DFT results

- melt-quenched amorphous InGaZnO4 (quench rate 3 K/ps), O atom (bonded to 2 In and 2 Zn at 1.91 to 2.26 Å), quenched sample no. 8, free of defects: r2SCAN with semicore states (remark: such values missed their lab check; a learned potential made the glass) quadrupole coupling C_Q of ¹⁷O -1.78 MHz
- amorphous In2O3, O atom (bonded to 3 In; 3.21 Å from the defect) at an O vacancy (charge +2; the missing O was bonded to 4 In; nearest metals In at 2.3 Å, In at 2.5 Å, In at 2.5 Å, In at 2.6 Å and In at 3.1 Å): LAK on r2SCAN geometries (remark: such values missed their lab check; a learned potential made the glass) quadrupole coupling C_Q of ¹⁷O 4.15 MHz
- amorphous In-Zn mixed oxide with a molar In-to-Zn ratio of 1:1, O atom (bonded to 2 In and 2 Zn; 2.94 Å from the defect) at interstitial H (charge -1; as a hydroxyl; nearest metals Zn at 2.4 Å, Zn at 2.4 Å, Zn at 2.5 Å, In at 2.7 Å and In at 3.0 Å): HSE06 on r2SCAN geometries (remark: such values missed their lab check; a learned potential made the glass; it may ionize in a larger cell; metals trap two of the electrons, and in HSE06 such forms are almost never as stable as charge +1) quadrupole coupling C_Q of ¹⁷O 3.68 MHz
- amorphous 3:1:2 indium-gallium-zinc oxide, O atom (bonded to 1 In and 2 Ga; 3.69 Å from the defect) at an O vacancy holding two H (charge +2; as one H on metal and a hydroxyl; the missing O was bonded to 1 In, 1 Ga and 2 Zn; nearest metals Zn at 1.7 Å, Ga at 2.0 Å, Zn at 2.1 Å, In at 3.0 Å and Ga at 3.4 Å): HSE06 on r2SCAN geometries (remark: such values missed their lab check; a learned potential made the glass; includes a lasting rearrangement of the glass) quadrupole coupling C_Q of ¹⁷O 5.34 MHz
- amorphous In-Ga oxide (In:Ga = 2:1), O atom (bonded to 4 In at 2.12 to 2.25 Å), defect-free, quenched sample 2: r²SCAN (remark: such values missed their lab check; a learned potential made the glass; the sign means little, as η is near 1) quadrupole coupling C_Q of ¹⁷O 1.91 MHz, field-gradient asymmetry η 0.98
- amorphous In-Zn oxide (In:Zn = 2:1), O atom (bonded to 3 In at 2.06 to 2.11 Å), defect-free, quenched sample 1: r²SCAN (remark: such values missed their lab check; a learned potential made the glass; the sign means little, as η is near 1) quadrupole coupling C_Q of ¹⁷O -4.24 MHz, field-gradient asymmetry η 0.96
- amorphous 2:1:1 indium-gallium-zinc oxide, O atom (bonded to 1 In, 1 Ga and 1 Zn at 1.79 to 2.08 Å), quenched sample no. 5, free of defects: r2SCAN with semicore states (remark: such values missed their lab check; a learned potential made the glass) quadrupole coupling C_Q of ¹⁷O 4.55 MHz
- amorphous 4:2:3 indium-gallium-zinc oxide, O atom (bonded to 4 In; 3.80 Å from the defect) at an O vacancy holding one H (charge -1; as H on metal; the missing O was bonded to 3 In and 1 Zn; nearest metals In at 1.9 Å, In at 2.2 Å, In at 2.2 Å, In at 2.4 Å and Zn at 2.9 Å): LAK on r2SCAN geometries (remark: such values missed their lab check; a learned potential made the glass; it may ionize in a larger cell; metals trap two of the electrons, and in HSE06 such forms are almost never as stable as charge +1) quadrupole coupling C_Q of ¹⁷O 1.63 MHz